DFT results

Compound, Symmetry, Functional, DOS at EF with SOC [per eV per atom]
Pt₂Sn₃, P6₃/mmc, r²SCAN, 0.30